Computed values

Hf$_{8}$In$_{2}$C$_{3}$N$_{3}$ in #164 / r2SCAN meta-GGA / mean interband ε2 from 800 to 2500 nm: 34
Ti$_{2}$NbN in #166 / r2SCAN meta-GGA / mean interband ε2 from 800 to 2500 nm: 43
Na5Sr3 in P4/mmm / r2SCAN meta-GGA / mean interband ε2 from 800 to 2500 nm: 17
Y$_{3}$RuCu$_{2}$ in #123 / r2SCAN meta-GGA / mean interband ε2 from 800 to 2500 nm: 27
Fe$_{4}$RhPd$_{4}$ in #139 / r2SCAN meta-GGA / mean interband ε2 from 800 to 2500 nm: 35
Ta$_{2}$Pd$_{9}$Te in #123 / r2SCAN meta-GGA / mean interband ε2 from 800 to 2500 nm: 31
Ba$_{2}$Pd$_{2}$Bi in #71 / r²SCAN+rVV10 / mean interband ε2 from 800 to 2500 nm: 14
BaZnGaGe$_{2}$ in #119 / r2SCAN meta-GGA / mean interband ε2 from 800 to 2500 nm: 27
La5Pd2Ge5 in C2/m / r2SCAN meta-GGA / mean interband ε2 from 800 to 2500 nm: 32
Ca$_{2}$YPt$_{9}$ in #166 / r2SCAN meta-GGA / mean interband ε2 from 800 to 2500 nm: 49
Sr3Cu2Ge3 in Cmcm / r2SCAN meta-GGA / mean interband ε2 from 800 to 2500 nm: 15
HfMoN in #129 / r2SCAN meta-GGA / mean interband ε2 from 800 to 2500 nm: 15
Ti2Ir3Al2 in R-3m / r2SCAN meta-GGA / mean interband ε2 from 800 to 2500 nm: 14
La4GeS3 in I4/mmm / r²SCAN+rVV10 / mean interband ε2 from 800 to 2500 nm: 7.1
La$_{2}$Pt$_{3}$GeSi$_{4}$ in #115 / r2SCAN meta-GGA / mean interband ε2 from 800 to 2500 nm: 34
Y8Ge3AsTe3 in R-3m / r²SCAN+rVV10 / mean interband ε2 from 800 to 2500 nm: 11